Calculated properties

InAg3(10-10) (space group P-3m1, trigonal), 5.2-Å-thick slab / rev-vdW-DF2 / electron work function 4.55 eV
MgSc2Ga2 (space group P4/mbm) / PBEsol / formation energy -0.54 eV/atom
Mg2CaP2O8 (space group R3m, rhombohedral) / PBE / theoretical band gap 4.11 eV
As (space group Cmce), sheet, 5 layers / rev-vdW-DF2 / electron work function 4.56 eV [experiment: As (R-3m): work function 3.75 eV (flagged relatively uncertain, photoemission)]
Cu2Ru5NbTa6 (space group Pm, monoclinic), Au at the Ru position (AuRu) (site 3 of 5), sublattice concentration 1/10 / PBEsol / lattice parameter a 6.802 angstrom / b 3.007 angstrom / unit-cell parameter c 10.92 angstrom / mean dopant–neighbour distance over the 13 closest atoms 2.880 angstrom / change in cell volume per atom 0.636 %
V3Si4As2 (space group C222), (001) surface, 12.9 Å film / LDA / DOS near E_F (about ±0.2 eV) 0.589 states/eV per atom
MgSnO3 (space group R3m), under +2% of biaxial strain in the (0001) plane (on the ordered crystal's own axes) / rev-vdW-DF2 / lattice parameter a 3.333 angstrom / unit-cell parameter c 22.09 angstrom
SnHfS2Se2 (space group P2/m, monoclinic), 2D sheet, 1L / r²SCAN+rVV10 / CBM depth below vacuum 6.20 eV
TaWS4 (space group P-6m2) / r²SCAN+rVV10 / DOS near E_F (about ±0.4 eV) 0.319 states/eV per atom
PdTe2 (space group P-3m1), (10-10) surface, 7.1 Å film / WC / DOS near E_F (about ±0.2 eV) 0.267 states/eV per atom
Hf4ScN5 (space group I4/m, tetragonal) / WC / theoretical band gap 0.00 eV
ordered Ta0.5Nb0.5P(11-20) (space group P-6m2, hexagonal), 8.3-Å-thick slab / PBE / average nearest-neighbor distance ⟨d_NN⟩ 2.494 angstrom / film thickness t from the outermost nuclear positions 6.729 angstrom / smallest interatomic separation 2.462 angstrom